Formula	Space group	System	Functional	Result
FeB-type titanium monosilicide	-	uniaxial strain ε = +0.8% along [001]	vdW-DF-C09	density of states within about 0.2 eV of the Fermi level 0.300 states/eV per atom
SnPb3SSe2Te	Fmm2, #42	-	DFT (PBEsol)	energy relative to the Pmmm order 6.311 meV/atom